DFT results

- Si0.5Ge0.5(100)-(2×1), with one H on each dimer atom, N atom (in C6H18AlN3; bonded to 2 C and Al; one of 2 alike) of reacted Al(NMe2)3 (inserted into a surface Ge-Si bond), coverage 0.82 per nm²: r2SCAN on r2SCAN+rVV10 geometries (remark: one random arrangement of the alloy; other products may be lower) ground-state Bader charge of N -1.50 e, N Bader charge (core-hole state, incl. hole charge) -1.30 e, Bader electrons gained by the adsorbate upon core-hole creation (overestimates the charge transfer) 0.20, highest minus lowest initial-state N 1s core-level shift (CLS) among like atoms 0.29 eV
- bare W(110), N atom (bonded to 2 C and Ta; one of 2 alike) of intact adsorbed Ta(NMe2)5, coverage 0.88 per nm²: r2SCAN on r2SCAN+rVV10 geometries (remark: partly dissociated, with a bond stretched by over 18%; at best metastable, as a reacted form is lower) ground-state Bader charge of N -1.24 e, highest minus lowest initial-state N 1s core-level shift (CLS) among like atoms 0.13 eV